Calculated properties

Within r2SCAN+rVV10, ErAs(100) [Fm-3m] on top of PbSe(110) [Fm-3m], coincidence cell 3 is found to have a closest atomic contact across the interface of 2.92 Å and an interfacial dipole of 0.00436 eV.

Within r2SCAN+rVV10 with HSE06 band edges, Ti4O5(101) [I4/m] on Mg3P2(110) [Ia-3] (remark: this method failed a lab check: a barrier's change between two metals on one substrate) is found to have a barrier height ΦBn of 0.297 eV and a barrier height ΦBp of 1.93 eV.

Pt2Si3(0001) [P63/mmc] on top of Cu(111) [Fm-3m] was studied in r2SCAN+rVV10, where its ideal work of separation equals 2.73 J m-2, its closest atomic contact across the interface equals 2.23 Å and its Φ(film) − Φ(substrate) equals -0.775 eV.

GeSe(001) [Pnma] on top of HfO2(010) [Pbca] was studied in r2SCAN+rVV10, where its ideal work of separation equals 0.531 J m-2, its closest atomic contact across the interface equals 1.93 Å and its interfacial dipole equals 0.0502 eV.

the PrNbO4(010) [C2/c]/Ga2AsP(100) [P-4m2] [zincblende (110)] interface, coincidence cell 3 was studied in r2SCAN+rVV10 with HSE06 band edges (remark: 4f levels left out), where its valence-band edge of the film above that of the substrate equals -3.81 eV and its conduction-band edge of the film above that of the substrate equals -0.326 eV.

Within r2SCAN+rVV10 with HSE06 band edges, Pm-3m CuAu3(111) on P-3m1 CaMg2N2(0001) (remark: this method failed a lab check: a barrier's change between two metals on one substrate) is found to have a barrier height ΦBn of 2.78 eV and a barrier height ΦBp of 0.525 eV.

Within r2SCAN+rVV10, NaInS2(10-14) [R-3m] on top of CaO(100) [Fm-3m] is found to have an ideal work of separation of 0.498 J m-2, a closest atomic contact across the interface of 2.20 Å and an interfacial dipole of 1.28 eV.

Fm-3m NaBr(100) on P63/mmc WSe2(0001) was studied in r2SCAN+rVV10, where its ideal work of separation equals 0.238 J m-2, its closest atomic contact across the interface equals 3.70 Å and its interfacial dipole equals 0.0300 eV.

Mo(110) on ThO2(111) (fluorite structure) was studied in r2SCAN+rVV10 with HSE06 band edges, where its barrier height ΦBn equals 1.95 eV.

Nb(100) [Im-3m] on top of BaSe3(001) [P-421m] was studied in r2SCAN+rVV10, where its closest atomic contact across the interface equals 2.58 Å and its interfacial dipole equals -2.27 eV.

R32 Ni3Se2(11-20) on R-3m ScAlCO(01-12), fit 2 was studied in r2SCAN+rVV10 (remark: this method failed a lab check: work of separation), where its ideal work of separation equals 1.37 J m-2.

Cu(111) [Fm-3m] on top of Mo2B(101) [I4/mcm], coincidence cell 2 was studied in r2SCAN+rVV10, where its ideal work of separation equals 3.84 J m-2, its closest atomic contact across the interface equals 2.11 Å and its Φ(film) − Φ(substrate) equals 0.738 eV.